First-principles data

baddeleyite-type HfO₂, F_O–Nb_Hf, charge -1, spin 1/2, on the O site with 3 Hf at a mean 2.08 Å, about C1 symmetry, nucleus: Hf with 7 O at 2.08 to 2.25 Å, 3.21 Å from the atom with the most spin by HSE06 hybrid DFT (remark: hardly checked against measurements for such a metal; this charge is never the stable one; the isotropic part lacks core polarization) → isotropic component of the ¹⁷⁷Hf hyperfine tensor 6.49 MHz, axial part (A∥ − A_iso)/2 of the ¹⁷⁷Hf hyperfine tensor -2.38 MHz